DFT results

Calculations on the removal of one surface atom as GeH2Br(g) on Ge(100) slab with HBr uptake of 6.3 molecules per square nanometre, built from the bare p(2×2) surface with buckled dimers (cell area 1.28 nm²) with r2SCAN+rVV10 (remark: not checked against measurements; a rebuilt layer, which a real surface needn't reach; an upper bound) yield a lowest-energy removal cost among the sites examined, any ligands taken off the surface of 2.75 eV.